According to HSE06, Sn substituting for P in CaAuP [P63/mmc] (1 in 8) has a calculated occupied-unoccupied gap of 0.000 eV.

According to HISS, Er at the vanadium position in scheelite-type LuVO<sub>4</sub> [I4<sub>1</sub>/a, #88] (1 in every 8 substituted) has a calculated occupied-unoccupied gap of 0.452 eV, a net spin magnetic moment per cell of 5 μ_B and a highest spin magnetic moment among all atomic sites of 3.043 μ_B.

According to PBEsol, neutral Al on the Sb site (site 2 of 2) in Al<sub>5</sub>P<sub>2</sub>Sb<sub>3</sub> [I-4m2, #119] (50-atom simulation cell) has a calculated occupied-unoccupied gap of 0.047 eV.

At the HSE06 level, Mo at the Re position in ReO<sub>2</sub>F<sub>3</sub> [P2<sub>1</sub>/c, #14] (1 in every 8 substituted) shows a calculated occupied-unoccupied gap of 3.162 eV, a net spin magnetic moment per cell of 1 μ_B and a highest spin magnetic moment among all atomic sites of 0.785 μ_B.

At the PBEsol level, Si<sub>6</sub>Ge<sub>5</sub>S [Pm, #6] (middle dopant pair) shows a calculated occupied-unoccupied gap of 0.000 eV.

According to optB88-vdW, Au at the Zn position in chalcopyrite ZnSnAs<sub>2</sub> [I-42d, #122] (1 in every 8 substituted) has a calculated occupied-unoccupied gap of 0.000 eV.

According to r²SCAN, neutral Al on the Au site in Zr<sub>3</sub>Au<sub>2</sub>Al [I4<sub>1</sub>/amd, #141] (48-atom simulation cell) has a calculated occupied-unoccupied gap of 0.000 eV.

At the PBEsol level, a neutral Cr vacancy in CuCrS2 [R3m] (28-atom cell) (remark: doubtful: the moment doesn't fit the electron count, so bands are partly filled on this k-mesh) shows a calculated occupied-unoccupied gap of 0.000 eV.